polar orthorhombic (Pca21) HfO2 with Er on 6.25% of the cation sites and compensating vacancies on 1.56% of the O sites, clamped to the polar phase's (111) plane at -2% biaxial strain, in its own lowest orientation, one quasi-random Hf30Er2O63 cell by DFT (r2SCAN) (remark: not checked against measurements) => energy relative to the polar orthorhombic Pca2_1 film -0.7 meV per formula unit
Pca2₁ Hf$_{0.5}$Zr$_{0.5}$O$_2$ with 6.25% Sr on cation sites, compensated by vacancies on 3.12% of O sites, epitaxially strained to the (001) plane of the polar phase at 0% biaxial strain, in its own lowest-energy orientation, single Hf$_{15}$Zr$_{15}$Sr$_2$O$_{62}$ SQS by DFT-PBEsol (remark: not checked against measurements) => energy relative to the polar orthorhombic Pca2_1 film 0.0 meV per formula unit
monoclinic (P21/c) HfO2 with Nd on 6.25% of the cation sites and compensating vacancies on 1.56% of the O sites, clamped to the polar phase's (001) plane at 0% biaxial strain, in its own lowest orientation, one quasi-random Hf30Nd2O63 cell by HSE06 on r2SCAN+rVV10 geometries (remark: not checked against measurements) => energy relative to the polar orthorhombic Pca2_1 film -34.8 meV per formula unit
Pca2₁ ZrO$_2$ with 6.25% Sr on cation sites, compensated by vacancies on 3.12% of O sites, epitaxially strained to the (111) plane of the polar phase at -2% biaxial strain, in its own lowest-energy orientation, single Zr$_{30}$Sr$_2$O$_{62}$ SQS by HSE06 on r2SCAN+rVV10 geometries (remark: not checked against measurements) => energy relative to the polar orthorhombic Pca2_1 film 0.0 meV per formula unit
Al/Ta co-doped tetragonal HfO$_2$ (P42/nmc) with 6.25% Al and 6.25% Ta on the cation sites, epitaxially strained to the (001) plane of the polar phase at -2% biaxial strain, in its own lowest-energy orientation, single Hf$_{28}$Al$_2$Ta$_2$O$_{64}$ SQS by DFT-PBEsol (remark: the same calculation in r2SCAN+rVV10 missed its lab check; the tetragonal cell is distorted, and is tetragonal only on average) => energy relative to the polar orthorhombic Pca2_1 film 17.0 meV per formula unit
antipolar orthorhombic (Pbca) ZrO$_2$ doped with 6.25 cat.% Er, charge-compensated by oxygen vacancies on 1.56% of the O sites, epitaxially strained to the (001) plane of the polar phase at -2% biaxial strain, in its own lowest-energy orientation, single Zr$_{30}$Er$_2$O$_{63}$ SQS by DFT-PBEsol (remark: not checked against measurements) => energy relative to the polar orthorhombic Pca2_1 film -36.3 meV per formula unit
polar orthorhombic (Pca21) Hf0.5Zr0.5O2 with Ba on 6.25% of the cation sites and compensating vacancies on 3.12% of the O sites, clamped to the polar phase's (111) plane at 0% biaxial strain, in its own lowest orientation, one quasi-random Hf15Zr15Ba2O62 cell by HSE06 on r2SCAN+rVV10 geometries (remark: not checked against measurements) => energy relative to the polar orthorhombic Pca2_1 film 0.0 meV per formula unit
antipolar Hf$_{0.5}$Zr$_{0.5}$O$_2$, orthorhombic, SG 61 (Pbca), epitaxially strained to the (101) plane of the polar phase at -3% biaxial strain, in its own lowest-energy orientation, single Hf$_{16}$Zr$_{16}$O$_{64}$ SQS by r2SCAN+rVV10 (remark: not checked against measurements) => energy relative to the polar orthorhombic Pca2_1 film -32.1 meV per formula unit
P21/c monoclinic phase of HfO$_2$ with Lu dopants at 6.25% of cation sites and charge-neutralizing O vacancies at 1.56% of sites, epitaxially strained to the (001) plane of the polar phase at -2% biaxial strain, in its own lowest-energy orientation, single Hf$_{30}$Lu$_2$O$_{63}$ SQS by DFT-PBEsol (remark: not checked against measurements) => energy relative to the polar orthorhombic Pca2_1 film -41.9 meV per formula unit
P21/c Hf$_{0.5}$Zr$_{0.5}$O$_2$ with 6.25% of the cations replaced by Y and 6.25% by Ta, epitaxially strained to the (001) plane of the polar phase at -2% biaxial strain, in its own lowest-energy orientation, single Hf$_{14}$Zr$_{14}$Y$_2$Ta$_2$O$_{64}$ SQS by DFT-PBEsol (remark: not checked against measurements) => energy relative to the polar orthorhombic Pca2_1 film -39.3 meV per formula unit
polar orthorhombic (Pca21) Hf0.5Zr0.5O2 with Ba on 3.12% of the cation sites and compensating vacancies on 1.56% of the O sites, clamped to the polar phase's (111) plane at -1% biaxial strain, in its own lowest orientation, one quasi-random Zr16Hf15BaO63 cell by DFT-PBEsol (remark: not checked against measurements) => energy relative to the polar orthorhombic Pca2_1 film 0.0 meV per formula unit
antipolar orthorhombic (Pbca) HfO2 with uncompensated vacancies on 3.12% of the O sites, clamped to the polar phase's (001) plane at -2% biaxial strain, in its own lowest orientation, Hf32O62 cell by DFT (r2SCAN) (remark: not checked against measurements) => energy relative to the polar orthorhombic Pca2_1 film -41.9 meV per formula unit
Pca2₁ ZrO$_2$ with 3.12% Zn on cation sites, compensated by vacancies on 1.56% of O sites, epitaxially strained to the (001) plane of the polar phase at -2% biaxial strain, in its own lowest-energy orientation, single Zr$_{31}$ZnO$_{63}$ SQS by DFT-PBEsol (remark: not checked against measurements) => energy relative to the polar orthorhombic Pca2_1 film -22.8 meV per formula unit
antipolar orthorhombic (Pbca) HfO$_2$ doped with 12.5 cat.% Gd, charge-compensated by oxygen vacancies on 3.12% of the O sites, epitaxially strained to the (111) plane of the polar phase at +2% biaxial strain, in its own lowest-energy orientation, single Hf$_{28}$Gd$_4$O$_{62}$ SQS by HSE06 on r2SCAN+rVV10 geometries (remark: not checked against measurements) => energy relative to the polar orthorhombic Pca2_1 film -8.9 meV per formula unit
antipolar orthorhombic (Pbca) Hf$_{0.5}$Zr$_{0.5}$O$_2$ doped with 6.25 cat.% Mg, charge-compensated by oxygen vacancies on 3.12% of the O sites, epitaxially strained to the (111) plane of the polar phase at -2% biaxial strain, in its own lowest-energy orientation, single Hf$_{15}$Zr$_{15}$Mg$_2$O$_{62}$ SQS by HSE06 on r2SCAN+rVV10 geometries (remark: not checked against measurements) => energy relative to the polar orthorhombic Pca2_1 film -9.9 meV per formula unit
La-doped, O-deficient tetragonal ZrO$_2$ (P42/nmc) with La on 6.25% of cation sites and compensating vacancies on 1.56% of O sites, epitaxially strained to the (111) plane of the polar phase at +1% biaxial strain, in its own lowest-energy orientation, single Zr$_{30}$La$_2$O$_{63}$ SQS by HSE06 on r2SCAN+rVV10 geometries (remark: the same calculation in r2SCAN+rVV10 missed its lab check) => energy relative to the polar orthorhombic Pca2_1 film 3.2 meV per formula unit